crystal & space group & system & method & remark & activation energy of diffusion at a fixed vacancy concentration [eV] \\
\hline
titanium carbosilicide (Ti$_{3}$SiC$_{2}$) & P6$_{3}$/mmc & Pd diffusion via vacancies, Si-site substitutional–vacancy pair, vacancy also on the Si site & RPBE on r²SCAN geometries & the same calculation in r2SCAN missed its lab check & 0.73 \\
rhodium monosilicide (RhSi) & Pnma & Au diffusion via vacancies, replacing rhodium, paired with a rhodium vacancy, b the shortest and c the longest axis & RPBE on r²SCAN geometries & the same calculation in r2SCAN missed its lab check; an upper bound & 2.47 \\
niobium(IV) carbide (NbC) & Fm-3m & Be diffusion via vacancies, C-site substitutional–vacancy pair, vacancy also on the C site & optB86b-vdW on r²SCAN geometries & the same calculation in r2SCAN missed its lab check; sensitive to the numerical settings & 2.47 \\
NbN & P-6m2 & In migration by the vacancy mechanism, on Nb's site, paired with a vacancy of Nb & RPBE on r²SCAN geometries & the same calculation in r2SCAN missed its lab check & 2.47 \\
Al1 Sc1 & Pm-3m & W diffusion via vacancies, Al-site substitutional–vacancy pair, vacancy also on the Al site & PBEsol on r²SCAN geometries & the same calculation in r2SCAN missed its lab check; the whole cell distorts, so it may depend on the cell's size; an upper bound & 2.98 \\
molybdenum monocarbide (MoC) & P-6m2 & Mn diffusion via vacancies, C-site substitutional–vacancy pair, vacancy also on the C site & DFT-r2SCAN & this method missed its lab check & 2.39 \\
nickel disilicide (NiSi$_{2}$) & Fm-3m & Os diffusion via vacancies, Ni-site substitutional–vacancy pair, vacancy also on the Ni site & PBEsol on r²SCAN geometries & the same calculation in r2SCAN missed its lab check & 4.40 \\
TiN & Fm-3m & Y migration by the vacancy mechanism, on Ti's site, paired with a vacancy of Ti & DFT-r2SCAN & this method missed its lab check & 3.55 \\
ditantalum carbide (Ta$_{2}$C) & P-3m1 & Cr diffusion via vacancies, Ta-site substitutional–vacancy pair, vacancy also on the Ta site & optB86b-vdW on r²SCAN geometries & the same calculation in r2SCAN missed its lab check & 2.80 \\
RuTi & Pm-3m & Au migration by the vacancy mechanism, on Ti's site, paired with a vacancy of Ti & PBEsol on r²SCAN geometries & the same calculation in r2SCAN missed its lab check; may not be converged with the cell's size; an upper bound & 3.07 \\
titanium monosilicide (TiSi) & Pnma & In diffusion via vacancies, substituting for Si, with an Si vacancy partner, cell setting b < c < a & PBEsol on r²SCAN geometries & the same calculation in r2SCAN missed its lab check & 2.96 \\
Al3 Ru2 & I4/mmm & Mo diffusion via vacancies, Ru-site substitutional–vacancy pair, vacancy also on the Ru site & optB86b-vdW on r²SCAN geometries & the same calculation in r2SCAN missed its lab check; an upper bound & 2.80 \\
trimolybdenum silicide (Mo$_{3}$Si) & Pm-3n & Rh diffusion via vacancies, Mo-site substitutional–vacancy pair, vacancy also on the Mo site & optB86b-vdW on r²SCAN geometries & the same calculation in r2SCAN missed its lab check; an upper bound & 2.04 \\
zirconium(III) nitride (ZrN) & Fm-3m & Cd diffusion via vacancies, Zr-site substitutional–vacancy pair, vacancy also on the Zr site & DFT-r2SCAN & this method missed its lab check & 3.99 \\
N3 Nb4 & I4/mmm & Pd diffusion via vacancies, Nb-site substitutional–vacancy pair, vacancy also on the Nb site & PBEsol on r²SCAN geometries & the same calculation in r2SCAN missed its lab check & 3.09 \\
tantalum disilicide (TaSi$_{2}$) & P6$_{2}$22 & Fe diffusion via vacancies, Ta-site substitutional–vacancy pair, vacancy also on the Ta site & PBEsol on r²SCAN geometries & the same calculation in r2SCAN missed its lab check; an upper bound; a lower path may be missing & 5.21 \\